{"compound": "the reaction Ru(EtCp)2(g) + 5/2 (CH3)3CNH2(g) → Ru(s) + 43/4 C2H4(g) + 5/2 HCN(g)", "method": "ωB97M-V with measured sublimation enthalpies", "remark": "this method missed its lab check", "ΔH_r at 298 K [eV]": 11.53}
{"compound": "reaction 3 MoO2F2(g) + 2 CH3CH2I(g) → Mo(s) + 2 MoOF3(g) + 4 CO(g) + 5 H2(g) + 2 I(g)", "method": "CCSD(T) with measured sublimation enthalpies", "ΔH_r at 298 K [eV]": 8.36}